Simulation summary

compound, space group, case, theory, remark, result, experiment
ordered Mg₀.₂Cd₀.₂Zn₀.₆Te, Imm2, "(100) face, 4.4 Å thick film", MS0, -, ionization potential 5.50 eV, -
Sr₂ZnO₂I₂, I4/mmm, "2D sheet, 2L", r2SCAN+D3(BJ), -, ionization potential 5.43 eV, -
barium strontium iron oxide (BaSr₂FeO₅), Immm, -, r²SCAN, -, E_f -2.55 eV atom⁻¹, -
ordered AlP₀.₂Sb₀.₈, I4̄, "Sb_P (q = 0), 40-atom supercell, referenced to the pure elements", r²SCAN, -, formation energy E_f 0.93 eV, -
ScAgSe2, P212121, "(001) surface, 6.5 Å film", HSE12s, -, theoretical bandgap 2.88 eV, -
ordered InTe₀.₃₇₅Se₀.₅S₀.₁₂₅, P3m1, "Br_Se (site 3 of 4), 1/12 substitution", SCAN+rVV10, doubtful: it includes the strain energy of another functional's geometry, energy of substitution 0.69 eV, -
intermetallic CrCo₃, P6₃/mmc, "(0001) face, 7.8 Å thick film", r²SCAN, doubtful, density of states N(E) averaged over approximately EF ± 0.2 eV 0.903 states/eV per atom; spin polarisation near the Fermi level -39.96 %; largest local spin magnetic moment μ_spin 2.663 Bohr magnetons, -
intermetallic Ta₄Rh₅, I4/mmm, "(100) face, 12.6 Å thick film", r²SCAN, -, surface energy γ 2.78 J/m2, -
arsenic dioxide, -, "Br_O (site 1 of 3) in a sheet, 1/16 substitution", HSEsol, doubtful, E_vac − E_CBM 5.58 eV, -
Mo₄MnB₂Si, Fmmm, "Re_Mo, 1/16 substitution", GGA-PBEsol, not the ground state, density of states N(E) averaged over approximately EF ± 0.4 eV 0.641 states/eV per atom; spin polarisation near the Fermi level 11.76 %; total spin moment ms of the cell 8.448 Bohr magnetons; largest local spin magnetic moment μ_spin 1.893 Bohr magnetons, -
GaB₃N₂P₂, Cm, "Zn_Ga (3-fold site), 1/4 substitution", rVV10, -, density of states N(E) averaged over approximately EF ± 0.4 eV 0.048 states/eV per atom, -
ordered RbSbS₀.₅Se₁.₅, P1, "Br_Se (site 2 of 3), 1/12 substitution", HSE, -, theoretical maximum gap around the Fermi energy 1.411 eV; theoretical E_LUMO − E_HOMO 1.411 eV; total spin moment ms of the cell 1 Bohr magnetons; largest local spin magnetic moment μ_spin 0.312 Bohr magnetons, -
Zr2Ge3SiN8, R3m, "Sb substituting for Si, 1 in 4", v2-sregTM, -, total spin moment ms of the cell 0.927 Bohr magnetons; largest local spin magnetic moment μ_spin 0.204 Bohr magnetons, -
intermetallic FeCo₂Ni₅, Cmmm, -, GGA-PBEsol, -, net magnetization 1.13 μ_B/atom, -
wolframite-type MgWO4, P2/c, "Co substituting for Mg, 1 in 8", PBE0, -, theoretical maximum gap around the Fermi energy 4.839 eV; theoretical E_LUMO − E_HOMO 4.839 eV; total spin moment ms of the cell 3 Bohr magnetons; largest local spin magnetic moment μ_spin 2.705 Bohr magnetons, "undoped MgWO4 (wolframite, P2/c): band gap = 4.06 eV (direct, optical absorption)"
In₅GaP₅As, P3m1, "Sb_P (site 4 of 5), 1/20 substitution", HSE, -, energy of substitution 0.70 eV, -
platinum palladium sulfide (Pt₃PdS₈), R3̄m, "2D sheet, 1 monolayer", LDA, doubtful: it includes the strain energy of another functional's geometry, E_f -0.43 eV atom⁻¹, -
intermetallic Y₂CuGa, Fm3̄m, "(110) face, 12.3 Å thick film", r2SCAN+SOC, doubtful, density of states N(E) averaged over approximately EF ± 0.2 eV 0.532 states/eV per atom, -
GaAl₂BAs₄, Pmm2, "B_Ga (q = 0), 64-atom supercell, referenced to the pure elements", LDA, doubtful: it includes the strain energy of another functional's geometry, formation energy E_f 1.84 eV, -
Ti₈C₃N₂, C2/m, -, GGA-PBEsol, without LO-TO splitting, highest-frequency Γ mode without LO–TO splitting 711 cm⁻¹, -
gadolinium copper germanide (GdCuGe), P6₃/mmc, "(112̄0) face, 6.3 Å thick film", r²SCAN, -, electron work function 4.12 eV, -
intermetallic Mo₂RuNi, P4/mmm, "Co_Ni, 1/8 substitution", GGA-PBEsol, -, density of states N(E) averaged over approximately EF ± 0.4 eV 0.709 states/eV per atom, -
intermetallic MgHfZrPd, P4mm, "Sc_Hf, 1/8 substitution", GGA-PBEsol, -, density of states N(E) averaged over approximately EF ± 0.4 eV 0.595 states/eV per atom, -
BaRh2GaAs, I4mm, "Hg substituting for Ga, 1 in 5", MS0, -, density of states N(E) averaged over approximately EF ± 0.4 eV 0.297 states/eV per atom, -